Computed values

optB88-vdW gives Mg$_{2}$LiNi$_{3}$In$_{2}$ (No. 115) a density of states at the Fermi energy of 0.472 states/eV per atom.

EAM (force field) gives Ni5Al3 (Cmmm) (-3% biaxial strain in the (001) plane) an atomic volume of 10.8 A^3/atom.

DFT-LDA gives Mo$_{2}$SSe$_{3}$ (No. 156) (-1% equibiaxial strain in (0001)) an effective mass of electrons of 0.55 mₑ.

DFT (PBEsol) gives Nb$_{2}$Zr$_{2}$C$_{3}$N (No. 166) (constrained to the Hf$_{2}$Zr$_{2}$C$_{3}$N lattice) a ⟨d$_{NN}$⟩ of 2.287 angstrom and an average distance from the Nb site to its 6 nearest neighbors of 2.265 angstrom.

r2SCAN meta-GGA predicts that Co$_{2}$ZrPt$_{2}$ (No. 139) (remark: doubtful: it includes the strain energy of another functional's geometry) has an E$_{f}$ of -0.40 eV/atom.

DFT (PBE) gives HfTiCr$_{2}$N$_{4}$ (No. 10) a net magnetic moment μ of 0.51 μB per atom.

DFT-LDA predicts that MoReS2Te2 (Pm) (at 2 GPa) (remark: doubtful: the average over energy may be far from the value at the Fermi level itself, and can even change the other way) has a D(E) averaged from about 0.4 eV below to about 0.4 eV above E$_{F}$ of 0.231 states/eV per atom.

PET-OMat-S (machine-learned potential) gives ZrTiInC (P-6m2) a B$_{0}$ of 112 GPa. In the lab, ZrTiInC (MAX 211) shows a bulk modulus of 131 GPa (anvil cell compression).

Tersoff (force field) predicts that Ge$_{5}$Si$_{3}$ (No. 156) has an atomic volume of 21.6 A^3/atom.

r2SCAN meta-GGA predicts that Fe$_{3}$Co$_{2}$Pt (No. 164) has a net magnetic moment μ of 2.26 μB per atom.

DFT-LDA predicts that InGaAlN$_{3}$ (No. 156) (-1.5% equibiaxial strain in (0001)) has an effective mass of electrons of 0.14 mₑ.

DFT (PBEsol) predicts that NbLuS4 (No. 119) has an E$_{f}$ of -1.21 eV/atom.